evGW0@r²SCAN predicts that wolframite indium tantalate has a calculated smallest direct gap of 5.886 eV.

HSE predicts that Ge3C [R3m] (-2.25% uniaxial strain along [11-20]) has a density of states within about 0.2 eV of the Fermi level of 0.085 states/eV per atom.

HSE12 gives Pt4NbW3 [I4/mmm] a volume of 15.2 Å³/atom.

HSE12s gives cubic ZrCoNi4 [F-43m] (at 2.5 GPa) a calculated band gap of 0.00 eV.

r²SCAN predicts that hexagonal ordered InGa0.5Al0.5O3 [P-6m2] (at 5 GPa) has a change in volume of -2.316 %.

HSE06+BSE gives LiY2C3O9F [P-6m2] a binding energy of the lowest direct exciton of 2.068 eV and a refractive index at 589 nm with excitons of 1.816.

B3PW91 predicts that rhombohedral ordered Ga0.25Al0.75Sb0.75As0.25 [R3m] has a calculated smallest direct gap of 1.260 eV.

PET-OMat-S (machine-learned potential) predicts that trigonal ordered Hf0.5Ti0.5SnC2 [P3m1] (remark: without LO-TO splitting) has a top optical phonon of 686 cm-1.

PBEsol+D3(BJ) predicts that tetragonal CaBe2PAs [I4mm] has a volume of 15.5 Å³/atom.

SOGGA11 predicts that orthorhombic Hf3SeS2 [Cmcm] has an energy of formation of -1.45 eV/atom.

HSE predicts that Pd4Au4Ge [I4/mmm] (remark: without LO-TO splitting) has a top optical phonon of 181 cm-1.

HSE predicts that trigonal ordered Mg0.5Zn0.5Se [P3m1] has a calculated band gap of 2.77 eV.

PET-OMAD-S (machine-learned potential) gives rhombohedral strontium nitride fluoride (Sr2NF) [R-3m] a volume of 18.4 Å³/atom.

HSE12 predicts that rhombohedral Ti3Mo2Si2C7 [R3m] (-0.75% biaxial strain in the (0001) plane) has a volume of 11.9 Å³/atom.

r²SCAN predicts that orthorhombic TiAgB [Cmcm] (+1.2% biaxial strain in the (100) plane) has a longest distance from B to its first shell of neighbours of 1.775 Å and a strain normal to the (100) plane of -1.205 %.

HSE predicts that IrAsTe [Pmn21] (-2% biaxial strain in the (100) plane) has a calculated band gap of 0.95 eV.